Calculated properties

[ωB97M-V/SMD//B3LYP-D4] hydrolytic Si–N scission mediated by aqueous H₃PO₄ in a Si(NH₂)₃-NHSi(NH₂)₃ cluster representing silicon nitride, 3 additional explicit water molecules, 1 M etchant, associative mechanism (remark: this method missed its lab check): relative electronic energy of the pre-reactive complex (separated reactants set to zero) = -102.8 kJ/mol, TS1 electronic energy relative to the free reactants (Si-O bond forms) = -92.6 kJ/mol, electronic energy ΔE of the first intermediate (an adduct) with the separated reactants as zero = -115.1 kJ/mol, TS2 electronic energy (H transfer, vs. free reactants) = -108.3 kJ/mol, relative electronic energy of the second intermediate (adduct, separated reactants set to zero) = -126.6 kJ/mol, relative electronic energy of TS3 (H transfer, separated reactants set to zero) = -100.5 kJ/mol
[ωB97M-V/SMD//B3LYP-D4] the aqueous oxidation of the Si-C bond of Si(OSiH3)3-CH3 (a cluster model of a low-k organosilicate) by H2O2, 3 further explicit waters, etchant at 1 mol/L, multistep oxidation (remark: this method missed its lab check): relative electronic energy of the pre-reactive complex (separated reactants set to zero) = -25.7 kJ/mol, electronic energy of the first saddle point (Si–O bond making with 2 H transfers) relative to the separated-reactant asymptote = 40.0 kJ/mol, electronic energy of INT (adduct) relative to infinitely separated reactants = 31.8 kJ/mol, ΔE_el(separated reactants → product complex) = -370.2 kJ/mol
[ωB97M-V/SMD//B3LYP-D4] aqueous cleavage of the B-O bond of B(OH)2-OPO(OH)2 (a cluster model of borophosphosilicate glass) by OH⁻, 3 additional explicit water molecules, 1 M etchant, associative mechanism (remark: this method missed its lab check): relative electronic energy of the pre-reactive complex (separated reactants set to zero) = -163.6 kJ/mol, TS1 electronic energy relative to the free reactants (B-O bond forms) = -145.3 kJ/mol, electronic energy ΔE of the first intermediate (an adduct) with the separated reactants as zero = -152.7 kJ/mol, TS2 electronic energy (H transfer, vs. free reactants) = -146.0 kJ/mol, relative electronic energy of the second intermediate (adduct, separated reactants set to zero) = -156.4 kJ/mol, relative electronic energy of TS3 (B-O scission, separated reactants set to zero) = -141.4 kJ/mol
[ωB97M-V/SMD//B3LYP-D4] the aqueous cleavage of the Zn-O bond of Zn(OH)(H2O)2-OGa(OH)2(H2O) (a cluster model of an oxide of In, Ga, Zn or Sn, such as IGZO or ITO) by HF, 3 further explicit waters, etchant at 1 mol/L, a path on which the metal first binds the new group (remark: this method missed its lab check; includes the metal's uptake of water; the metal may hold too few waters; forms with a further bridge, which can be much lower, were left out): relative electronic energy of the pre-reactive complex (separated reactants set to zero) = -95.2 kJ/mol, TS1 electronic energy relative to the free reactants (Zn-F bond forms) = -85.2 kJ/mol, electronic energy of the intermediate (bond intact, new non-water ligand on the metal) relative to separated reactants = -101.5 kJ/mol, ΔE(TS2, Zn–O cleavage) relative to separated reactants = -80.4 kJ/mol, ΔE_el(separated reactants → product complex) = -96.2 kJ/mol
[ωB97M-V/SMD//B3LYP-D4] aqueous cleavage of the In-O bond of In(OH)2(H2O)-OGa(OH)2(H2O) (a cluster model of an oxide of In, Ga, Zn or Sn, such as IGZO or ITO) by HF, plus 3 explicit H2O, etchant conc. 1 M, route beginning with attachment of the incoming group to the metal (remark: this method missed its lab check; includes the metal's uptake of water; the metal may hold too few waters; forms with a further bridge, which can be much lower, were left out): relative electronic energy of the pre-reactive complex (separated reactants set to zero) = -134.7 kJ/mol, electronic energy of the first transition state relative to the separated reactants (In-F forms and In-O breaks) = -104.1 kJ/mol, electronic energy of the intermediate (bond intact, new non-water ligand on the metal) relative to separated reactants = -147.3 kJ/mol, ΔE(TS2, In–O cleavage) relative to separated reactants = -102.4 kJ/mol, ΔE_el(separated reactants → product complex) = -125.3 kJ/mol
[ωB97M-V/SMD//B3LYP-D4] aqueous oxidation of the Si-H bond of Si(AsH2)(SiH3)(OH)-H (a cluster model of silicon with arsenic) by H2O2, 3 more waters included explicitly, 1 mol dm⁻³ etchant, oxidation proceeds stepwise (remark: this method missed its lab check): relative electronic energy of the pre-reactive complex (separated reactants set to zero) = -35.2 kJ/mol, electronic energy of TS1 (Si–O bond formation and H transfer) relative to the separated reactants = 17.0 kJ/mol, electronic energy of INT (adduct) relative to infinitely separated reactants = 15.6 kJ/mol, electronic energy of the second transition state relative to the separated reactants (H-O forms, Si-H breaks, O-O breaks and H transfer) = 65.9 kJ/mol, ΔE_el(separated reactants → product complex) = -485.1 kJ/mol
[ωB97M-V/SMD//B3LYP-D4] the aqueous cleavage of the Ti-N bond of Ti(OH)3-NHTi(OH)3 (a cluster model of the oxidised surface of a nitride of Ti) by NH2OH (by its O), 3 further explicit waters, etchant at 1 mol/L, a path on which the metal first binds the new group (remark: this method missed its lab check; includes the metal's uptake of water; the metal may hold too few waters; forms with a further bridge, which can be much lower, were left out): relative electronic energy of the pre-reactive complex (separated reactants set to zero) = -85.1 kJ/mol, TS1 electronic energy relative to the free reactants (Ti-O bond forms) = -75.4 kJ/mol, electronic energy of the 1st intermediate (target bond intact, non-water ligand added to the metal) minus the sum of the electronic energies of the isolated reactants = -72.1 kJ/mol, TS2 electronic energy (H transfer, vs. free reactants) = -76.3 kJ/mol, relative electronic energy of intermediate 2 with the bond uncleaved and a new ligand other than water at the metal center (separated reactants = 0) = -121.4 kJ/mol, ΔE_el(separated reactants → product complex) = -174.3 kJ/mol
[ωB97M-V/SMD//B3LYP-D4] aqueous cleavage of the Zn-O bond of Zn(OH)(H2O)2-OSn(OH)3 (a cluster model of an oxide of In, Ga, Zn or Sn, such as IGZO or ITO) by acid hydrolysis with H3O⁺, with 3 extra water molecules treated explicitly, 1 mol L⁻¹ etchant, via hydrolysis (remark: this method missed its lab check; a structure keeps a stray imaginary mode; includes the metal's uptake of water; the metal may hold too few waters; forms with a further bridge, which can be much lower, were left out): relative electronic energy of the pre-reactive complex (separated reactants set to zero) = -203.3 kJ/mol
[ωB97M-V/SMD//B3LYP-D4] aqueous hydrolysis of the Si-N bond of Si(NHSiH₃)₃-NH₂ (Si3N4 cluster model) assisted by F⁻, 3 additional explicit water molecules, 1 M etchant, associative mechanism (remark: this method missed its lab check): relative electronic energy of the pre-reactive complex (separated reactants set to zero) = -45.1 kJ/mol, TS1 electronic energy relative to the free reactants (Si-O bond forms) = 30.7 kJ/mol, electronic energy of INT (adduct) relative to infinitely separated reactants = -74.3 kJ/mol, ΔE(TS2, Si–N cleavage) relative to separated reactants = -67.2 kJ/mol, ΔE_el(separated reactants → product complex) = -92.6 kJ/mol
[ωB97M-V/SMD//B3LYP-D4] aqueous cleavage of the Si-H bond of Si-H at a corner of a ten-atom cage cut from silicon and capped with H, as on a (111) face (a cluster model of silicon) by F⁻, 3 additional explicit water molecules, 1 M etchant, associative mechanism (remark: this method missed its lab check): relative electronic energy of the pre-reactive complex (separated reactants set to zero) = -25.9 kJ/mol, TS1 electronic energy relative to the free reactants (Si-F bond forms) = -12.5 kJ/mol, electronic energy ΔE of the first intermediate (an adduct) with the separated reactants as zero = -17.1 kJ/mol, ΔE(TS2, Si–H cleavage) relative to separated reactants = 86.9 kJ/mol, electronic energy of the post-cleavage intermediate Int2 (new ligand on the central atom) relative to the separated-reactant asymptote = 72.4 kJ/mol, ΔE(TS3) vs. separated reactants (2 H transfers) = 86.0 kJ/mol
[ωB97M-V/SMD//B3LYP-D4] aqueous cleavage of the Si-Si bond of SiH3-SiH3 (a cluster model of silicon) by water (helped by NH3), 3 additional explicit water molecules, 1 M etchant, associative mechanism (remark: this method missed its lab check): relative electronic energy of the pre-reactive complex (separated reactants set to zero) = -17.9 kJ/mol, electronic energy of TS1 (Si–O bond formation and H transfer) relative to the separated reactants = 19.4 kJ/mol, electronic energy ΔE of the first intermediate (an adduct) with the separated reactants as zero = 9.5 kJ/mol, relative electronic energy of TS2 (Si–Si scission, separated reactants = 0) = 22.3 kJ/mol, electronic energy of the post-cleavage intermediate Int2 (new ligand on the central atom) relative to the separated-reactant asymptote = 11.0 kJ/mol, relative electronic energy of TS3 (H transfer, separated reactants set to zero) = 16.8 kJ/mol
[ωB97M-V/SMD//B3LYP-D4] Zn–O bond scission in Zn(OH)(H₂O)₂–OIn(OH)₂(H₂O) by the OH⁻ ion in water (cluster model of In-, Ga-, Zn- or Sn-based oxides like IGZO or ITO), with 3 extra water molecules treated explicitly, 1 mol L⁻¹ etchant, via hydrolysis (remark: this method missed its lab check; includes the metal's uptake of water; the metal may hold too few waters; forms with a further bridge, which can be much lower, were left out): relative electronic energy of the pre-reactive complex (separated reactants set to zero) = -128.2 kJ/mol, ZPE-uncorrected electronic energy of the Zn–O scission saddle point relative to the separated-reactant limit = -78.6 kJ/mol, ΔE_el(separated reactants → product complex) = -106.1 kJ/mol
[ωB97M-V/SMD//B3LYP-D4] the aqueous cleavage of the Ge-Sn bond of GeH2(OH)-SnH3 (a cluster model of GeSn) by OH⁻, 3 further explicit waters, etchant at 1 mol/L, direct path with no adduct (remark: this method missed its lab check): relative electronic energy of the pre-reactive complex (separated reactants set to zero) = -47.2 kJ/mol, electronic energy of the first transition state relative to the separated reactants (Ge-O forms, Ge-Sn breaks and H transfer) = 11.3 kJ/mol, electronic energy change from the separated reactants to the intermediate in which the bond is broken and the central atom bears a new group = -49.7 kJ/mol, TS2 electronic energy (H transfer, vs. free reactants) = 27.0 kJ/mol, ΔE_el(separated reactants → product complex) = -32.0 kJ/mol
[ωB97M-V/SMD//B3LYP-D4] the aqueous cleavage of the Sn-O bond of Sn(OH)3-OIn(OH)2(H2O) (a cluster model of an oxide of In, Ga, Zn or Sn, such as IGZO or ITO) by F⁻, 3 further explicit waters, etchant at 1 mol/L, a path on which the metal first binds the new group (remark: this method missed its lab check; includes the metal's uptake of water; the metal may hold too few waters; forms with a further bridge, which can be much lower, were left out): relative electronic energy of the pre-reactive complex (separated reactants set to zero) = -149.8 kJ/mol, TS1 electronic energy relative to the free reactants (Sn-F bond forms) = -128.5 kJ/mol, electronic energy of the intermediate (bond intact, new non-water ligand on the metal) relative to separated reactants = -184.4 kJ/mol, ΔE(TS2, Sn–O cleavage) relative to separated reactants = -140.6 kJ/mol, ΔE_el(separated reactants → product complex) = -142.0 kJ/mol
[ωB97M-V/SMD//B3LYP-D4] aqueous cleavage of the Si-N bond of Si(NHSiH3)2F-NHSiH3 (a cluster model of silicon nitride) by H2O2 (keeping its O-O bond), 3 additional explicit water molecules, 1 M etchant, associative mechanism (remark: this method missed its lab check): relative electronic energy of the pre-reactive complex (separated reactants set to zero) = -29.9 kJ/mol, electronic energy of TS1 (Si–O bond formation and H transfer) relative to the separated reactants = -4.9 kJ/mol, electronic energy ΔE of the first intermediate (an adduct) with the separated reactants as zero = -5.4 kJ/mol, TS2 electronic energy (H transfer, vs. free reactants) = -5.2 kJ/mol, relative electronic energy of the second intermediate (adduct, separated reactants set to zero) = -45.7 kJ/mol, electronic energy of the third intermediate (an adduct) with respect to the isolated reactants = -44.2 kJ/mol
[ωB97M-V/SMD//B3LYP-D4] Si–F bond scission via acid hydrolysis with H₃O⁺(aq) in the post-halogen-etch silicon model cluster SiH(SiH₃)₂–F, 3 additional explicit water molecules, 1 M etchant, associative mechanism (remark: this method missed its lab check; probably too high, as the hydronium must stay beside the bond): relative electronic energy of the pre-reactive complex (separated reactants set to zero) = -22.2 kJ/mol, electronic energy of INT (adduct) relative to infinitely separated reactants = -2.0 kJ/mol, electronic energy of TS2 (Si–F bond cleavage and 2 H transfers) relative to separated reactants = 24.5 kJ/mol, ΔE_el(separated reactants → product complex) = 7.7 kJ/mol
[ωB97M-V/SMD//B3LYP-D4] Ga–Sb bond cleavage in GaCl₂(H₂O)-SbH₂ (a cluster model of GaSb) by H₃PO₄ in aqueous solution, 3 extra explicit H2O, [etchant] = 1 M, direct route, no adduct (remark: this method missed its lab check; includes the metal's uptake of water; the metal may hold too few waters): relative electronic energy of the pre-reactive complex (separated reactants set to zero) = -58.3 kJ/mol, electronic energy of the transition state relative to the separated reactants (Ga-O forms, Ga-Sb breaks and 2 H transfers) = 49.8 kJ/mol, ΔE_el(separated reactants → product complex) = -52.3 kJ/mol
[ωB97M-V/SMD//B3LYP-D4] aqueous-phase Si–O bond scission by H₃PO₄ + H₃O⁺ in the SiO₂ model cluster Si(OH)₂F-OSiH₃, 1 M pre-complexed etchant, +3 explicit H2O, associative route (remark: this method missed its lab check): relative electronic energy of the pre-reactive complex (separated reactants set to zero) = -51.0 kJ/mol, TS1 electronic energy relative to the free reactants (Si-O bond forms) = -32.6 kJ/mol, electronic energy ΔE of the first intermediate (an adduct) with the separated reactants as zero = -46.9 kJ/mol, relative electronic energy of TS2 (2 H transfers, separated reactants as zero) = -4.9 kJ/mol, relative electronic energy of the second intermediate (adduct, separated reactants set to zero) = -9.2 kJ/mol, relative electronic energy of TS3 (Si-O scission, separated reactants set to zero) = -11.3 kJ/mol
[ωB97M-V/SMD//B3LYP-D4] aqueous-phase Si–N bond cleavage by H2O in the silicon nitride model cluster Si(NH₂)₂F-N(SiH₃)₂, pure water, 3 explicit water molecules added, via the associative pathway (remark: this method missed its lab check): relative electronic energy of the pre-reactive complex (separated reactants set to zero) = -30.9 kJ/mol, TS1 electronic energy relative to the free reactants (Si-O bond forms) = -19.3 kJ/mol, electronic energy ΔE of the first intermediate (an adduct) with the separated reactants as zero = -22.3 kJ/mol, relative electronic energy of TS2 (3 H transfers, separated reactants as zero) = 0.8 kJ/mol, relative electronic energy of the second intermediate (adduct, separated reactants set to zero) = -78.9 kJ/mol, relative electronic energy of TS3 (H transfer, separated reactants set to zero) = -28.9 kJ/mol
[ωB97M-V/SMD//B3LYP-D4] the aqueous cleavage of the Si-Si bond of Si(GeH3)2(OH)-SiH3 (a cluster model of SiGe) by HF2⁻, 3 further explicit waters, etchant at 1 mol/L, associative path (remark: this method missed its lab check): relative electronic energy of the pre-reactive complex (separated reactants set to zero) = -36.8 kJ/mol, electronic energy of the first saddle point (Si–F bond making with 2 H transfers) relative to the separated-reactant asymptote = -11.6 kJ/mol, electronic energy ΔE of the first intermediate (an adduct) with the separated reactants as zero = -25.0 kJ/mol, relative electronic energy of TS2 (Si–Si scission, separated reactants = 0) = 8.5 kJ/mol, electronic energy of the post-cleavage intermediate Int2 (new ligand on the central atom) relative to the separated-reactant asymptote = 10.8 kJ/mol, ΔE_el(separated reactants → product complex) = -157.0 kJ/mol
[ωB97M-V/SMD//B3LYP-D4] Si–Si bond scission in Si(SiH₃)₂(OH)-SiH₃ (Si cluster model) by aqueous F⁻ in the presence of NH₄⁺, 1 M pre-complexed etchant, +3 explicit H2O, associative route (remark: this method missed its lab check): relative electronic energy of the pre-reactive complex (separated reactants set to zero) = -43.7 kJ/mol, TS1 electronic energy relative to the free reactants (Si-F bond forms) = -17.4 kJ/mol, electronic energy ΔE of the first intermediate (an adduct) with the separated reactants as zero = -30.2 kJ/mol, relative electronic energy of TS2 (Si–Si scission, separated reactants = 0) = 3.8 kJ/mol, electronic energy of the post-cleavage intermediate Int2 (new ligand on the central atom) relative to the separated-reactant asymptote = 7.7 kJ/mol, relative electronic energy of TS3 (H transfer, separated reactants set to zero) = 17.1 kJ/mol
[ωB97M-V/SMD//B3LYP-D4] bond-breaking attack by aqueous F⁻, with NH₄⁺ present, on the Si–O bond of the low-k SiOCH model cluster Si(CH₃)(OH)₂–OSiH₃, 1 M pre-complexed etchant, +3 explicit H2O, associative route (remark: this method missed its lab check): relative electronic energy of the pre-reactive complex (separated reactants set to zero) = -51.7 kJ/mol, TS1 electronic energy relative to the free reactants (Si-F bond forms) = -17.7 kJ/mol, electronic energy of INT (adduct) relative to infinitely separated reactants = -34.4 kJ/mol, ΔE(TS2, Si–O cleavage) relative to separated reactants = -10.6 kJ/mol, ΔE_el(separated reactants → product complex) = -31.2 kJ/mol
[ωB97M-V/SMD//B3LYP-D4] H₃O⁺-assisted hydrolysis of the Ge–N bond of Ge(OH)₃-NH₂ (a model cluster for the oxidized germanium nitride surface) in water, 3 additional explicit water molecules, 1 M etchant, associative mechanism (remark: this method missed its lab check): relative electronic energy of the pre-reactive complex (separated reactants set to zero) = -85.3 kJ/mol, TS1 electronic energy relative to the free reactants (Ge-O bond forms) = -79.5 kJ/mol, electronic energy ΔE of the first intermediate (an adduct) with the separated reactants as zero = -105.5 kJ/mol, TS2 electronic energy (H transfer, vs. free reactants) = -88.1 kJ/mol, relative electronic energy of the second intermediate (adduct, separated reactants set to zero) = -90.4 kJ/mol, relative electronic energy of TS3 (Ge-N scission, separated reactants set to zero) = -50.4 kJ/mol
[ωB97M-V/SMD//B3LYP-D4] Ga–O bond cleavage in the gallium silicate cluster model [Ga(OH)₃–OSi(OH)₃]⁻ by aqueous HCl, microsolvated by 3 additional H2O, c(preassociated etchant) = 1 mol/L, entering ligand first adds to the metal center (remark: this method missed its lab check; includes the metal's uptake of water; the metal may hold too few waters; forms with a further bridge, which can be much lower, were left out): relative electronic energy of the pre-reactive complex (separated reactants set to zero) = -100.0 kJ/mol, electronic energy of the intermediate (bond intact, new non-water ligand on the metal) relative to separated reactants = -116.4 kJ/mol, electronic energy ΔE_el of the second TS (H transfer with rupture of the Ga–O bond) referenced to the infinitely separated reactants = -59.4 kJ/mol, ΔE_el(separated reactants → product complex) = -101.0 kJ/mol